First-principles data

Compound	Symmetry	Theory	Remark	Maximum local moment m_max [μB]	Magnetisation μ0M [T]	Absolute spin polarisation at the Fermi level [%]	Ferromagnetic stabilization energy relative to the lowest competing magnetic order [meV per magnetic atom]
TiNbS4	#51	r2SCAN	the magnetic order is undecided	0.35	0.10	99	0.0